Calculated properties

Q: What does DFT-LDA give for the (0 0 1) face of TaVSi (Pnma) (7.8 Å film) (remark: doubtful: it includes the strain energy of another functional's geometry)?
A: The surface energy σ is 3.29 J/m^2.

Q: What does MS1 give for the (1 0 0) face of Sr2In3Bi2 (C2/m) (16.8 Å film) (remark: doubtful: it includes the strain energy of another functional's geometry)?
A: The surface energy σ is 0.41 J/m^2.

Task: estimate the r2SCAN+D3(BJ)-ATM result for the (0 0 1) face of MgGaAs (C2) (22.5 Å film) (remark: doubtful: the cells may differ in a second way, such as a distortion that only some of them made, so their differences needn't come from the stated change).
Answer: surface energy σ 0.46 J/m^2

Q: What does r2SCAN meta-GGA give for the (10-10) face of SrPd2Al (P63/mmc) (11.3 Å film)?
A: The surface energy σ is 1.29 J/m^2.

Task: estimate the HSE06 hybrid DFT result for the (1 0 0) face of ScCoBN (P4/nmm) (9.9 Å film) (remark: doubtful: it includes the strain energy of another functional's geometry).
Answer: surface energy σ 2.51 J/m^2

Q: What does MACE-MPA-0 (machine-learned potential) give for the (1 1 0) face of CoCu2Al2 (I4mm) (6.3 Å film)?
A: The surface energy σ is 1.38 J/m^2.

Task: estimate the HSE06 hybrid DFT result for the (0 1 0) face of Ga2AlAs3 (Cc) (10.4 Å film).
Answer: surface energy σ 0.62 J/m^2

Q: What does HSE06 hybrid DFT give for the (1 0 0) face of Pt5In (C2/m) (9.2 Å film) (remark: doubtful: it includes the strain energy of another functional's geometry)?
A: The surface energy σ is 1.46 J/m^2.

Task: estimate the HSE12 result for the (1 0 1) face of Rb2ZrCl4Br2 (I4/m) (6.0 Å film) (remark: doubtful: it includes the strain energy of another functional's geometry).
Answer: surface energy σ 0.05 J/m^2

Task: estimate the PET-MAD-S 1.6 (machine-learned potential) result for the (1 1 1) face of Fr2WBr6 (Fm-3m) (12.3 Å film).
Answer: surface energy σ 0.13 J/m^2

Task: estimate the MACE-MPA-0+D3(BJ) (machine-learned potential) result for the (0 1 0) face of Ba2SiO2S2 (P21/m) (6.1 Å film).
Answer: surface energy σ 0.60 J/m^2

Task: estimate the optPBE-vdW result for the (1 1 0) face of MnCo4Al5 (P4/mmm) (6.0 Å film) (remark: doubtful: it includes the strain energy of another functional's geometry).
Answer: surface energy σ 2.14 J/m^2

Task: estimate the r2SCAN meta-GGA result for the (0 1 0) face of SrSn5 (Immm) (6.9 Å film).
Answer: surface energy σ 0.60 J/m^2

Task: estimate the MACE-MPA-0+D3(BJ) (machine-learned potential) result for the (0 0 1) face of ZnSi2O5 (Cmcm) (9.7 Å film).
Answer: surface energy σ 0.83 J/m^2

Q: What does r2SCAN meta-GGA give for the (100) surface of YPd2Si (Pnma) (7.3 Å film)?
A: The surface energy σ is 1.74 J/m^2.

Q: What does r2SCAN meta-GGA give for the (0 1 0) face of Y2PtGa2 (C2/m) (8.5 Å film) (remark: doubtful: the cells may differ in a second way, such as a distortion that only some of them made, so their differences needn't come from the stated change)?
A: The surface energy σ is 1.50 J/m^2.